DFT results

According to DFT-LDA, Au3SbSe4 in I-42m (remark: doubtful: it includes the strain energy of another functional's geometry) has a ΔHf of 0.10 eV/atom.
According to DFT-LDA, RuNbGe in No. 187 has a ΔHf of -0.43 eV/atom.
According to DFT-LDA, CoPtHf4 in No. 123 has a ΔHf of -0.52 eV/atom.
According to PET-OMAD-S (machine-learned potential), KPSSe2 in No. 71 has a ΔHf of -0.55 eV/atom.
According to GGA-PBEsol, LiInSi2O6 in C222 has a ΔHf of -2.43 eV/atom.
At the r2SCAN+rVV10 level, CuRuNbW in No. 10 shows a ΔHf of 0.08 eV/atom.
At the PET-OMAD-S (machine-learned potential) level, AgAuSr2 in No. 123 shows a ΔHf of -0.45 eV/atom.
At the HSE06 hybrid DFT level, CuSnS2 in No. 53 (remark: doubtful: it includes the strain energy of another functional's geometry) shows a ΔHf of -0.04 eV/atom.
According to GGA-PBEsol, TaNbV2C3 in R3m has a ΔHf of -0.51 eV/atom.
At the GGA-PBEsol level, AgLaMgY in No. 216 shows a ΔHf of -0.12 eV/atom.
At the r2SCAN+rVV10 level, PdPtMg2 in No. 123 shows a ΔHf of -0.82 eV/atom.
According to HSE06 hybrid DFT, Sn3CoMn2 in No. 65 has a ΔHf of -0.07 eV/atom.
According to r2SCAN meta-GGA, Zn4CaSe4Te in No. 44 has a ΔHf of -0.98 eV/atom.
According to GGA-PBEsol, Ga4Se2TeS3 in No. 1 has a ΔHf of -0.55 eV/atom.
At the MACE-MPA-0+D3(BJ) (machine-learned potential) level, SnLiCsBr6 in No. 149 shows a ΔHf of -1.41 eV/atom.
According to RPA@r2SCAN, NiPdO2 in No. 166 has a ΔHf of -0.73 eV/atom.
According to DFT-LDA, In2Sc3BiN6 in No. 156 has a ΔHf of -1.05 eV/atom.
According to GGA-PBEsol, Ga2ScZr6P3 in No. 12 has a ΔHf of -0.81 eV/atom.
At the GGA-PBEsol level, Cd5SSe3Te in R3m shows a ΔHf of -0.53 eV/atom.
According to HSE06 hybrid DFT, wurtzite mercury sulfide in No. 186 (remark: doubtful: it includes the strain energy of another functional's geometry) has a ΔHf of -0.21 eV/atom. In the lab, HgS (α (cinnabar), P3121) shows a formation enthalpy of -58.2 kJ/mol (298 K).
At the GGA-PBEsol level, NaRb5SOTe in No. 99 shows a ΔHf of -0.97 eV/atom.
According to GGA-PBEsol, NiPt2Ti in No. 119 has a ΔHf of -0.74 eV/atom.
At the HSE06 hybrid DFT level, LaAg3Al in Cm shows a ΔHf of -0.26 eV/atom.
At the rVV10 level, Zr2Hf2SeS4Te3 in No. 6 shows a ΔHf of -1.30 eV/atom.